[PET-OMat-S (machine-learned potential)] KBO2 in Fd-3m: lowest Γ-point phonon frequency excluding acoustic modes (imaginary reported as negative) = -132.8 1/cm